r²SCAN predicts that a (0001) slab of Zr2RhB5 in R-3m, rhombohedral has a WF of 5.21 eV.
HSE06 gives zircon-type scandium phosphate a computed smallest direct gap of 6.99 eV.
r²SCAN gives Be27PoS26 in R3m, rhombohedral an enthalpy of formation of -1.11 eV per atom.
r²SCAN+U gives Mn3In3TiSbO12 in P2_13, cubic a computed fundamental gap including spin–orbit effects of 0.92 eV.
r²SCAN+rVV10 gives ordered Ga0.5Al0.5N in P3m1, trigonal a magnetic moment per atom of 0.00 Bohr magnetons per atom.
r²SCAN gives a (010) slab of M-fergusonite dysprosium tantalate (atoms: as cut, against: InP) (remark: 4f levels left out) an ionization potential (semilocal DFT) of 7.77 eV, an electron affinity Eea calculated with a semilocal XC functional of 3.14 eV, an E_CBM − E_CBM(InP) at the semi-local DFT level of 1.19 eV, a semilocal valence band offset (hole barrier) from InP of 2.41 eV and a limiting barrier height for carriers from InP without a hybrid functional of 1.19 eV.
r²SCAN+rVV10 gives BaB2S in P4/mmm, tetragonal a mean atomic volume of 19.0 Å^3/atom.
r²SCAN predicts that CuAl3PN5 in P2_1, monoclinic has an enthalpy of formation of -1.12 eV per atom.